Simulation summary

- amorphous SiO2 surface with 4.1 OH nm⁻², etch step (*O)SiF3 + HF(g) → *OH + SiF4(g) (HF breaking the last Si-O back bond, with a neighbouring group of the surface as the proton's relay; once the site has reacted with 1 HF), site with one Si atom initially bonded to three F (1.56, 1.57, 1.57 Å) and one O (1.59 Å), 1.45 nm² surface cell: r2SCAN+rVV10 (remark: this method missed its lab check on barriers; a higher saddle may lie on the way; a lower path may exist; one patch of a glass that a learned potential made; one site of one small amorphous model; the saddle covers only a later part of the step; the saddle covers only part of the step; the surface is metastable, as it has a lower form) reverse activation energy from the adsorbed products 1.89 eV
- ferroelectric o-phase (Pca21) Hf0.5Zr0.5O2 (001) layer between two grounded Al (111) contacts, 8 cation planes thick, ordered alloy, fcc Al strained to fit the film, abrupt single-domain model, polarization counted from cubic fluorite, at the interface that the polarization points away from: r2SCAN+rVV10 (remark: not checked against measurements; the electrode is strained by up to 6.9%) density of atomic contacts across the interface between film-side Hf and electrode-side Al 7.6 per nm², minimum distance between Hf in the film and Al in the electrode 3.45 angstrom, average Hf–Al contact length (Hf in the film, Al in the electrode) 3.47 angstrom
- hexagonal indium nitride (InN) in P63mc, substitutional C on the In site at the (10-10) IDB*, in the q = +1 charge state: HSE06 on r2SCAN geometries (remark: not checked against measurements) ΔE_seg (site adjacent to the fault plane, nearest position, negative = segregation favored) -0.139 eV
- cubic indium oxide, substitutional Cl impurity at the O site (Cl_O): HSE06 nearest-neighbour Cl–In distance, charge state +1 2.40 angstrom, displacement of Cl from the lattice site in charge state +1 0.32 angstrom
- diamond cubic silicon, interstitial Mo (Mo_i): r2SCAN (remark: the spin is unsure; a lower state may be missing) number of unpaired spins in charge state +1 1, number of unpaired spins in charge state 0 0.0, μ_Mo in the PAW sphere at defect charge state q = +1 0.40 μ_B
- a-HfO2 with a surface OH coverage of 6.7 per nm², reaction [C5H7O2]* + HfCp2Me2 → Me* + [C5H7O2]Hf(C5H5)2Me* (HfCp2Me2 = bis(cyclopentadienyl)dimethylhafnium) at a full inhibitor layer of acetylacetone (enol) (bound by Hacac + OH* → C5H7O2* + H2O; 3.3 per nm²), less one molecule per cell,, 1.19 nm² supercell: rev-vdW-DF2//r2SCAN+rVV10 (remark: not checked against measurements; a product has no bond to the surface, and might desorb; one patch of a glass that a learned potential made) energy change of reaction from isolated reactants to adsorbed products 0.13 eV
- aqueous cleavage of the Si-P bond of SiH2(OH)-PH2 (a cluster model of phosphorus-doped silicon) by OH⁻, 1 M etchant, 3 more waters treated explicitly, associative channel: LC-ωPBE-D3(BJ)/SMD//B3LYP-D4 (remark: this method missed its lab check; the change with temperature is unreliable) log10 of the pseudo-first-order Eyring rate constant per bond in s⁻¹ at 80 °C and 1 mol/L etchant 3.9
- gaseous W(iPr)Cl5⁻, doublet, anion of: pentachloro(isopropyl)tungsten: ωB97X-D3(BJ) r(W-C) (center to ligand) 2.164 angstrom, shortest centre–ligand W–Cl bond distance 2.318 angstrom, longest W–Cl distance from the central atom to a ligand 2.391 angstrom, narrowest C–W–Cl angle 79 deg, maximum bond angle θ(C-W-Cl) 160 deg, narrowest Cl–W–Cl angle 81 deg
- clean tungsten (110) surface, reaction [C4H10O3P]H* + Hf(NMe2)4 → [C4H10O3P]Hf(NMe2)3* + HNMe2 (Hf(NMe2)4 = tetrakis(dimethylamido)hafnium) at a full inhibitor layer of butylphosphonic acid (bound by BuPO3H2 → PC4H10O3* + ½ H2; 5.4 per nm²), less one molecule per cell,, 1.48 nm² slab cell, gas phase at 10 Pa: transition-state theory on optB88-vdW//r2SCAN+rVV10 (remark: not checked against measurements; a chelated product may be lower; a product has no bond to the surface, and might desorb; the reference layer relaxed to a lower form; with estimated vibrations) log10 of the reverse rate constant in s⁻¹ at 250 °C 10.7
- tungstenite (tungsten disulfide) in P63/mmc, substitutional Al impurity at the W site (Al_W): HSE06 (remark: not checked against measurements) lower end of the stable charge-state range -2 e
- gas-phase dissociative electron attachment e⁻ + Ni(CO)3(SMe2) → Ni(CO)2(SMe2)⁻ + CO: B2GP-PLYP-D3(BJ)//ωB97X-D3(BJ) (remark: not checked against measurements; the double hybrid and the other functionals disagree; spin-contaminated) reaction threshold energy from thermochemistry at 0 K 3.16 eV
- isolated Co adatom on a pseudomorphic Ta monolayer on Mo(110): r2SCAN+rVV10 (remark: functionals disagree on its spin; the added element's arrangement is assumed) nearest-neighbour distance to Ta at the saddle point for the most facile hop 2.45 angstrom, Δz from the clean surface's topmost atom, at the saddle point of the hop with the lowest activation energy 1.97 angstrom, Bader charge at the saddle point of the lowest-barrier hop -0.35 e, magnitude of the adatom's Hirshfeld spin moment at the transition state of the lowest-barrier hop 1.95 μ_B
- (110)-oriented In0.5Ga0.5As with a clean surface, etch step *AsH2 + *AsH → *As + AsH3(g) (AsH3 forming from AsH2 and a neighbouring AsH; once the site has reacted with 3 HF), 1.46 nm² surface cell: ωB97M-V//r2SCAN+rVV10 (remark: not checked against measurements; a higher saddle may lie on the way; the alloy is an ordered stand-in; the initial surface may have a lower form; the saddle covers only a later part of the step) activation energy barrier 1.13 eV
- O₂Si-back-bonded Si dangling bond near the SiO2/Si(001) interface of model 2, 0.9 Å into the amorphous SiO2 from interface 1, total charge 0, reaction: Si-H + HCl → Si-Cl + H2: HISS + transition-state theory with a kT/h prefactor (remark: one path at one site in one model; not checked against measurements) common logarithm of the forward rate coefficient in s⁻¹, with zero-point correction, at 125 °C -7.7, common logarithm of the forward rate coefficient in s⁻¹, with zero-point correction, at 400 °C 1.0, log10 of the reverse-reaction rate per second with zero-point vibrational energy correction, 125 °C -6.3, log10 of the reverse-reaction rate per second with zero-point vibrational energy correction, 400 °C 1.8
- Pt2Si in I4/mmm, (211) surface, outer planes as cut: Si/Pt/Pt/Si at depths of 0.0/0.4/1.3/1.7 Å, axes: 4.0 × 4.0 × 6.0 Å: rev-vdW-DF2 (remark: not checked against measurements) surface energy γ (at mid-range chemical potentials) 1.87 J m⁻², surface energy γ (Si-poor limit) 2.08 J m⁻², surface energy γ (Si-rich limit) 1.66 J m⁻²
- one Co atom on a free-standing 1H-MoTe2 monolayer with a top-bottom Te vacancy pair at the closest possible separation, adsorption site, 61-atom periodic sheet: r2SCAN+rVV10 ε_HOMO relative to E_vac on the atom's side -4.61 eV, energy of the lowest unoccupied state referenced to the atom-side vacuum level -4.02 eV
- m-HfO2 (space group P21/c) with substitutional Gd at 3.12% of cation sites and F at 1.56% of anion sites, stress-free, Hf31GdO63F SQS supercell, one configuration: PBEsol orientationally averaged static dielectric constant, clamped cell 18.1, smallest principal component of the clamped static dielectric tensor 14.9, middle eigenvalue of the static dielectric tensor at fixed strain 18.8, largest principal low-frequency dielectric constant, clamped (fixed strain) 20.6
- the reaction CCCC(CF)O* → CCCC(C)O* + F* on Al-terminated θ-CuAl2(001): r2SCAN+rVV10//rev-vdW-DF2 (remark: not checked against measurements; the surface itself rearranges) ΔrE for separately adsorbed species -2.01 eV
- Cl in place of Si at the (113) twin boundary in C54-phase TiSi2, solute density 1.4 per nm², axis labels chosen so that a < b < c: r2SCAN (remark: not checked against measurements) segregation energy at the most favorable site relative to the corresponding bulk TiSi2 site, negative if segregating -0.94 eV
- H interstitial near the nitrided SiO2/4H-SiC interface on the polar faces, 1.2 Å inside amorphous SiO2 from interface 2 between nitrided SiO2 and the (000-1) C face of 4H-SiC, coordinated by 1 N (q = +1) or 1 C (q = -1): HSE06 (remark: one site in one model; shallow levels aren't counted; probably a metastable form) equilibrium defect charge at EF − EV = 0, referenced to the 4H-SiC valence band 1 e, stable charge state for EF at the 4H-SiC conduction band minimum -1 e
- gaseous SiMe3(nBu), name: butyltrimethylsilane: binary-encounter-Bethe (BEB) theory on Hartree-Fock orbitals with an ωB97M-V threshold (remark: not checked against measurements) total cross section for ionization by electron impact at 10 eV 0.0350 Å², total cross section for ionization by electron impact at 12 eV 0.419 Å², total cross section for ionization by electron impact at 15 eV 2.17 Å², total cross section for ionization by electron impact at 20 eV 7.44 Å², total cross section for ionization by electron impact at 30 eV 15.1 Å², total cross section for ionization by electron impact at 50 eV 21.4 Å²
- an isolated pair of neutral Cl and Re atoms, lowest electronic state found, relative to the separate atoms: scalar-relativistic LDA (remark: not checked against measurements) interaction energy at a separation of 0.7 Å 560.0 eV, interaction energy at a separation of 0.8 Å 338.6 eV, interaction energy at a separation of 0.9 Å 206.4 eV
- gaseous SnMe2(OMe)2, name: dimethoxodimethyltin: ωB97M-V without VV10//ωB97X-D3(BJ) (remark: not checked against measurements) mean static electronic polarizability volume α′ 14.4 Å³
- atomic S on NH2/NH-covered β-Si3N4(0001) (6.0 and 6.0 per square nanometre, respectively), coverage 0.67 per nm², reacted: NSH2 (with NH2 from the surface, on Si): HSE06-D3//r2SCAN+rVV10 (remark: not checked against measurements; other products may be lower) reactive adsorption energy from the gas (negative if exothermic) -2.16 eV
- a parallel bilayer of WS2 on MoS2 in AbA CaC stacking, sites lettered from the bottom, anions in capitals, strained to a common lattice, doped by two symmetric gates, carriers at 300 K, atoms held fixed: r2SCAN+rVV10 (remark: not checked against measurements) ΔFel relative to AbA BcB stacking (ne = 3×10¹³ cm⁻²) 0.22 meV per unit cell
- zinc-blende GaAs in F-43m, vacancy of Ga, net spin 3 μB at charge 0 and 2 μB at charge -1: HISS (remark: the spin is unsure; such values missed their lab check) PL band width W(0 K) for electron capture by the 0 state 0.15 eV, photoluminescence linewidth at 0 K for recombination of a valence-band hole with the defect in charge state -1 0.11 eV
- NbF5 + Si2H6 → Nb(SiH3)F4 + SiH3F (silylation, gas phase): ωB97M-V//ωB97X-D3(BJ) (remark: not checked against measurements; part of the path wasn't followed, so the barrier may be higher) singlet TS enthalpy at 298 K with respect to the isolated reactants 95.3 kJ/mol
- CHC adsorbed on Rh(111) precovered with 6.0 O per nm², 1.01 nm² cell: rev-vdW-DF2 d_min(C–Rh), adsorbate C to surface Rh 1.95 angstrom, intramolecular C–C bond length of the adsorbed species 1.37 angstrom, intramolecular C–H bond length of the adsorbed species 1.09 angstrom
- the gas-phase dissociative electron attachment e⁻ + B(vinyl)3 → B(vinyl)2 + C2H3⁻: ωB97M-V//ωB97X-D3(BJ) (remark: not checked against measurements) reaction threshold energy from thermochemistry at 0 K 3.90 eV
- gas-phase dissociation Ga(EtCp)Me2 → Ga(EtCp)Me + CH3: r2SCAN-D4//ωB97X-D3(BJ) (remark: not checked against measurements) bond strength (BDE, 0 K) 2.91 eV
- antiparallel bilayer of CdI2-type CaCl2 on InSe in AbbA AcB stacking, site order bottom to top, uppercase = anion, coherently strained layers: LDA (remark: not checked against measurements) stacking energy relative to AbbA BaC 62.11 meV per unit cell, interlayer distance between facing atomic planes 3.659 angstrom, change in electrostatic potential from the bottom vacuum to the top vacuum 72.9 mV
- diamond-structure Ge (Fd-3m) in which P replaces 1.56% of the atoms (N_P = 6.8×10²⁰ cm⁻³), periodic dopants in charge state q = 0, undoped lattice parameters from r2SCAN, w/o SOC, CB edge taken as Ec(L): TASK on r2SCAN geometries (remark: the same calculation in HSE06 missed its lab check; the band edge that is followed isn't the host's outermost in this method) calculated ΔEg (undoped host, same electron density, jellium background) -0.012 eV